Simulation summary

PdGeO3 [C2/m] by r²SCAN+rVV10 -> median of the optical transition energies 6.151 eV
Ru3CoPtNi [P4mm] by AM05 -> V/N 12.6 Å^3/atom
trigonal W₂MoVTe₈ (tungsten molybdenum vanadium telluride) [P3m1] by PBEsol+DMFT -> maximum long-time d-shell magnetic moment in the paramagnetic phase 0.788 μ_B, largest equal-time local magnetic moment of any d shell 2.014 μ_B, quasiparticle mass renormalization 1.714
tetragonal Ta₆PdAu intermetallic [P4/mmm] by PET-OMAD-S (machine-learned potential) -> V/N 17.2 Å^3/atom
IrPd3Ge2Si2 [P4mm] by PET-OMat-S (machine-learned potential) -> ΔHf -0.44 eV/atom
tetragonal Mn₃FePt₄ intermetallic [P4/mmm] by r2SCAN (remark: not the ground state) -> V/N 14.7 Å^3/atom
tetragonal ordered Nb₀.₇₅Ta₀.₂₅Mo [P4/mmm] by PBEsol (remark: without LO-TO splitting) -> highest-frequency Γ mode without LO–TO splitting 261 cm⁻¹
tetragonal MnLi₃Zn₄ intermetallic [P4/mmm], in the MnAg₃Zn₄ lattice by PBEsol -> mean nearest-neighbour distance 2.688 Å, avg. NN distance at the Li site (12 neighbors) 2.777 Å